Simulation summary

With PET-MAD-S 1.6 (machine-learned potential), we obtain for Li2SnF6 in P-31m a volume of 10.6 Å³/atom.

Calculations on BaLaRuO4 in I4mm with HSE yield a volume of 14.4 Å³/atom.

With LDA, we obtain for Mg4Te3Se in Pm-3m (remark: doubtful: it includes the strain energy of another functional's geometry) an energy of mixing from MgSe and MgTe in the Fm-3m structure of 38.15 meV/atom.

With mBJ, we obtain for IrAlS in Pmn2_1 an electron effective mass of 0.70 m_e.

Calculations on KCaBN2 in I-4m2 with r²SCAN yield a formation energy of -0.87 eV/atom.

With MACE-MPA-0 (machine-learned potential), we obtain for Ba2AlO3Cl in P4/nmm a lowest optical phonon at the zone centre (negative if imaginary) of 40.79 cm⁻¹.

With GGA-PBEsol, we obtain for Zr4AuAg in P4/mmm a lowest optical phonon at the zone centre (negative if imaginary) of 66.58 cm⁻¹.

Calculations on SnHg3ZnTe5 in R3m with SOGGA11 yield a formation energy of -0.24 eV/atom.

With r2SCAN0, we obtain for Ba2Bi2O2S3 in C2/m (-1.5% biaxial strain in the (100) plane) a computed smallest direct gap of 3.238 eV.

With GGA-PBEsol, we obtain for Mg2Cd3SeTe4 in R3m (+1.6% biaxial strain in the (10-10) plane) (remark: without LO-TO splitting) a highest zone-center phonon of 290 cm-1.

Calculations on Ga2GeSe in I-42d (in the unit cell of Ga2GeS) with HSE yield a computed smallest direct gap of 1.677 eV.

With r²SCAN, we obtain for Mg9InAl2 in P4/mmm a density of states within about 0.4 eV of the Fermi level of 0.389 states/eV per atom.

Calculations on CdBi2SiN4 in I-42m (at 10 gigapascals) with r²SCAN yield a lattice constant a of 4.975 Å, a lattice constant c of 9.669 Å, a density of 8.526 g/cm³, a mean distance to the nearest neighbour of 1.948 Å and a mean distance from the Bi site to its 4 nearest neighbours of 2.315 Å.

Calculations on Al2PAs in Pmc2_1 (at 4 gigapascals) with r²SCAN yield a lattice constant a of 3.875 Å, a lattice constant b of 6.710 Å, a lattice constant c of 6.372 Å, a density of 3.204 g/cm³, a mean distance to the nearest neighbour of 2.357 Å and a shortest distance from Al to its first shell of neighbours of 2.337 Å.

Calculations on Au2ZnSnTe4 in I-4 (in the unit cell of Au2ZnGeTe4) with PET-OMAD-S (machine-learned potential) (remark: without LO-TO splitting) yield a highest zone-center phonon of 196 cm-1.

With HSE, we obtain for CoPdSi2 in Pmc2_1 (in the unit cell of IrPdSi2) a density of states within about 0.2 eV of the Fermi level of 0.127 states/eV per atom.